Computed values

Within DFT (PBE), the (001) surface of elemental silver (Ag) (14.2 Å thin film) (remark: doubtful: it includes the strain energy of another functional's geometry) is found to have a surface energy of 0.7 J/m². Experimentally, Ag (Fm-3m) has a mean surface energy of 1.13 J/m² (solid-vapor).
NiSiTi (110) (F-43m) (5.9 Å thin film) was studied in DFT (PBE), where its work function equals 4.2 eV.
A 2D form of STeW (R3m) (4L) was studied in PBE+D3(BJ), where its cleavage energy equals 0.9 J/m².
Within DFT (PBE), the (11-20) surface of silver gallate (AgGaO2) (P3m1) (9.6 Å thin film) (remark: doubtful: the cells may differ in a second way, such as a distortion that only some of them made, so their differences needn't come from the stated change) is found to have an electron affinity of 5.8 eV.
Within PET-MAD-S 1.6 (machine-learned potential), SnSeS (Imma) is found to have an elastic Debye temperature of 251.5 K.
The (11-20) surface of tantalum monophosphide (TaP) (P-6m2) (9.9 Å thin film) was studied in DFT (PBEsol), where its mean distance to the nearest neighbour equals 2.485 Å, its distance between the film's outermost nuclei equals 8.329 Å and its shortest distance between two atoms equals 2.449 Å.
MoS8SnTiW (P-1) was studied in PET-MAD-S 1.6 (machine-learned potential), where its bulk modulus equals 44 GPa.
Within PET-MAD-S 1.6 (machine-learned potential), Cd2F6Hg (100) (Immm) (5.8 Å thin film) is found to have a surface energy of 0.7 J/m².